extra Li in BPSG doped at 3 B and 2 P per 14 Si, charge state q = +1, electron chemical potential at midgap, average over the cells' most stable sites | r²SCAN (remark: not checked against measurements; the glass is a bond-switching model) | solution energy with respect to elemental bulk Li: -2.48 eV | solution energy relative to an isolated Li atom: -4.06 eV
porous methylated silica glass (SiCOH) containing two CH3 groups per three Si (modeled by Si27C18O45H54), one HF molecule, most stable location in one simulation box, center-to-nearest-atom distance in undisturbed glass: 2.24 Å, shortest contact: H···O 1.64 Å | PBE0-D3(BJ) on r²SCAN+rVV10 geometries (remark: not checked against measurements; the glass is a bond-switching model) | E(host + dissolved gas) − E(host) − E(free gas): -0.46 eV
single interstitial Ag atom in a-SiO2, defect charge 0, energetically preferred site of each cell, arithmetic mean over cells | r²SCAN+rVV10 on r²SCAN geometries (remark: not checked against measurements; a learned potential made the glass) | solution energy with respect to elemental bulk Ag: 2.64 eV | solution energy relative to an isolated Ag atom: -0.53 eV
amorphous AlN network, one H2 molecule, most stable location in one simulation box, center-to-nearest-atom distance in undisturbed glass: 2.37 Å, shortest contact: H···N 2.21 Å | r²SCAN on r²SCAN+rVV10 geometries (remark: not checked against measurements; a learned potential made the glass; for the intact gas, which may also react with the glass) | E(host + dissolved gas) − E(host) − E(free gas): 0.25 eV
single interstitial Al atom in a-Ga2O3, charge state q = +3, electron chemical potential at midgap, average over the cells' most stable sites | HSE06 on r²SCAN geometries (remark: not checked against measurements; a learned potential made the glass) | solution energy relative to an isolated Al atom: -10.33 eV
Al3Sc intermetallic in Pm-3m, no. 221, Pd-on-Al substitution, rich limits from the elemental reference phases or the onset of spontaneous vacancy formation, neglecting secondary compound phases | PBEsol on r²SCAN geometries (remark: not checked against measurements) | solution energy of Pd under Al-rich conditions, relative to bulk Pd: -1.23 eV | solution energy of Pd under Sc-rich conditions, relative to bulk Pd: -1.86 eV
amorphous ZrO2, one Kr atom, at one cell's lowest site, centred 2.1 Å from the nearest atom of the undisturbed glass, closest contact Kr to O 2.70 Å | r²SCAN+rVV10 (remark: not checked against measurements; a learned potential made the glass; bonds of the glass change) | E(host + dissolved gas) − E(host) − E(free gas): 1.61 eV | ZPE correction to the solution energy: 0.02 eV
amorphous Nb2O5 network, one H2 molecule, most stable location in one simulation box, center-to-nearest-atom distance in undisturbed glass: 2.43 Å, shortest contact: H···O 2.16 Å | r²SCAN on r²SCAN+rVV10 geometries (remark: not checked against measurements; a learned potential made the glass) | E(host + dissolved gas) − E(host) − E(free gas): -0.05 eV
an extra Ru atom in amorphous Hf2Si2O5N2, charge +2, Fermi level at mid-gap, mean over cells' lowest sites | r²SCAN+rVV10 on r²SCAN geometries (remark: not checked against measurements; a learned potential made the glass) | solution energy with respect to elemental bulk Ru: 2.96 eV | solution energy relative to an isolated Ru atom: -3.71 eV
Ni3Al intermetallic in Pm-3m, no. 221, carbon trapped by the nickel vacancy, 5 Ni in the C coordination shell, counting Ni vacancy formation relative to pure Ni, C supplied by CH4 with loss of H2 | RPBE on rescaled r²SCAN geometries (remark: not checked against measurements; run without spin, though r2SCAN would give the crystal moments) | heat of solution without zero-point correction: 2.50 eV | solution energy including r2SCAN zero-point energy: 1.97 eV
WSi2 (tungsten silicide) in I4/mmm, no. 139, interstitial Sn atom | RPBE on r²SCAN geometries (remark: not checked against measurements; may not be converged with the cell's size; a lower, disordered structure isn't counted; it pushes an atom of Si off its site) | Sn defect formation energy (reference: elemental bulk Sn): 8.35 eV
SiBCN (amorphous, 8 at% H, model formula Si28B24N54C8H10), one Kr atom, most stable location in one simulation box, center-to-nearest-atom distance in undisturbed glass: 2.99 Å, shortest contact: Kr···H 2.99 Å | r²SCAN on r²SCAN+rVV10 geometries (remark: not checked against measurements; the glass is a bond-switching model) | E(host + dissolved gas) − E(host) − E(free gas): 0.00 eV
ZrB2 in P6/mmm, interstitial Co | PBEsol on r²SCAN geometries (remark: not checked against measurements; may not be converged with the cell's size; it pushes an atom of B off its site) | Co defect formation energy (reference: elemental bulk Co): 6.25 eV
interstitial Mo in organosilicate glass (SiCOH), CH3/Si = 1/3, charge state q = +1, electron chemical potential at midgap, average over the cells' most stable sites | HSE06 on r²SCAN geometries (remark: not checked against measurements; the glass is a bond-switching model) | solution energy relative to an isolated Mo atom: -1.22 eV
single interstitial Ir atom in a-SiO2, defect charge 0, energetically preferred site of each cell, arithmetic mean over cells | r²SCAN (remark: not checked against measurements; a learned potential made the glass) | solution energy with respect to elemental bulk Ir: 4.78 eV | solution energy relative to an isolated Ir atom: -2.33 eV
AuAl2 intermetallic in Fm-3m, no. 225, fluorine trapped by the aluminum vacancy, F neighboring 1 Al, incl. Al vacancy formation, μ_F from F2(g), μ_Al from pure Al | r²SCAN+rVV10 on rescaled r²SCAN geometries (remark: not checked against measurements; it has a very soft mode at the vacancy, so its vibrations are rough) | solution energy including r2SCAN zero-point energy: -0.85 eV
single interstitial Rh atom in a-SiO2, charge state q = +2, electron chemical potential at midgap, average over the cells' most stable sites | r²SCAN (remark: not checked against measurements; a learned potential made the glass) | solution energy with respect to elemental bulk Rh: 6.13 eV | solution energy relative to an isolated Rh atom: 0.72 eV
interstitial La atom in OSG (SiCOH) with two methyl groups per three Si atoms, charge state q = +2, electron chemical potential at midgap, average over the cells' most stable sites | DD-PBE0 on r²SCAN geometries (remark: not checked against measurements; the glass is a bond-switching model) | solution energy relative to an isolated La atom: -4.34 eV
RuSi (ruthenium silicide) in Pm-3m, no. 221, oxygen trapped by the ruthenium vacancy, 2 Si and 1 Ru around O, counting Ru vacancy formation relative to pure Ru, O supplied by H2O with loss of H2 | r²SCAN+rVV10 on rescaled r²SCAN geometries (remark: not checked against measurements) | heat of solution without zero-point correction: 3.63 eV | solution energy including r2SCAN zero-point energy: 3.42 eV
an extra Al atom in borosilicate glass with four B to 15 Si, charge +3, Fermi level at mid-gap, mean over cells' lowest sites | r²SCAN (remark: not checked against measurements; the glass is a bond-switching model) | solution energy with respect to elemental bulk Al: 4.75 eV | solution energy relative to an isolated Al atom: 1.16 eV
amorphous Si:H at 10 at.% H concentration (cell composition H12Si108), one N2 molecule, most stable location in one simulation box, center-to-nearest-atom distance in undisturbed glass: 2.35 Å, shortest contact: N···H 2.35 Å | r²SCAN on r²SCAN+rVV10 geometries (remark: not checked against measurements; a learned potential made the glass; for the intact gas, which may also react with the glass) | E(host + dissolved gas) − E(host) − E(free gas): 0.30 eV
Ti2N (titanium nitride) in P4_2/mnm, no. 136, carbon trapped by the nitrogen vacancy, C coordinated by 6 Ti, vacancy formation energy included, C from CH4 releasing H2, removed N referenced to elemental N | RPBE on rescaled r²SCAN geometries (remark: not checked against measurements) | heat of solution without zero-point correction: 2.83 eV | solution energy including r2SCAN zero-point energy: 2.29 eV
amorphous Ta2O5 network, one N2 molecule, most stable location in one simulation box, center-to-nearest-atom distance in undisturbed glass: 3.24 Å, shortest contact: N···O 2.96 Å | r²SCAN on r²SCAN+rVV10 geometries (remark: not checked against measurements; a learned potential made the glass) | E(host + dissolved gas) − E(host) − E(free gas): -0.05 eV
HfN in Fm-3m, Zn on N's site, rich limits set by the pure elements or spontaneous vacancies, ignoring other compounds | optB86b-vdW on r²SCAN geometries (remark: not checked against measurements) | solution energy of Zn under Hf-rich conditions, relative to bulk Zn: 3.44 eV | solution energy of Zn under N-rich conditions, relative to bulk Zn: 5.10 eV
densified form of amorphous SiO2, one HCl molecule, most stable location in one simulation box, center-to-nearest-atom distance in undisturbed glass: 2.9 Å, shortest contact: H···O 2.03 Å | PBE0-D3(BJ) on r²SCAN+rVV10 geometries (remark: not checked against measurements; the glass is a bond-switching model; for the intact gas, which may also react with the glass) | E(host + dissolved gas) − E(host) − E(free gas): -0.39 eV
TiN in Fm-3m, interstitial I, most stable site, I takes a site of N and pushes that atom out, I next to 6 Ti and 13 N, host N displaced off the lattice sites, I taken from I2 gas | r²SCAN+rVV10 on rescaled r²SCAN geometries (remark: not checked against measurements; the small cell strains the interstitial, raising its energy) | heat of solution without zero-point correction: 14.93 eV | solution energy including r2SCAN zero-point energy: 14.96 eV
Mo2C (molybdenum carbide) in Pbcn, no. 60, W-on-Mo substitution | PBEsol on r²SCAN geometries (remark: not checked against measurements) | W impurity formation energy, referenced to bulk W and bulk Mo: 0.11 eV
W2C in P-31m, Ru on W's site, rich limits set by the pure elements or spontaneous vacancies, ignoring other compounds | r²SCAN (remark: not checked against measurements) | solution energy of Ru under W-rich conditions, relative to bulk Ru: 0.56 eV | solution energy of Ru under C-rich conditions, relative to bulk Ru: 0.52 eV
CuAl2 intermetallic in I4/mcm, no. 140, Ga-on-Cu substitution, rich limits from the elemental reference phases or the onset of spontaneous vacancy formation, neglecting secondary compound phases | r²SCAN (remark: not checked against measurements) | solution energy of Ga under Cu-rich conditions, relative to bulk Ga: 0.81 eV | solution energy of Ga under Al-rich conditions, relative to bulk Ga: 0.33 eV
single interstitial Zn atom in a-Ta2N, optimized from starting points in the largest free-volume pockets, avg. over sites | PBEsol on r²SCAN geometries (remark: not checked against measurements; a learned potential made the glass; the glass settled further at some sites) | solution energy with respect to elemental bulk Zn: -0.09 eV
SiOCN (amorphous, 11 at% H, model formula Si40O40N18C10H14), one NH3 molecule, most stable location in one simulation box, center-to-nearest-atom distance in undisturbed glass: 2.25 Å, shortest contact: H···O 2.10 Å | PBE0-D3(BJ) on r²SCAN+rVV10 geometries (remark: not checked against measurements; the glass is a bond-switching model) | E(host + dissolved gas) − E(host) − E(free gas): -0.67 eV
an extra Cu atom in amorphous Ru50Zr50, relaxed from the largest voids, mean over sites | PBEsol on r²SCAN geometries (remark: not checked against measurements; a learned potential made the glass) | solution energy with respect to elemental bulk Cu: 0.05 eV | E_sol at the TS of the minimum-barrier hop (vs. bulk Cu): 0.71 eV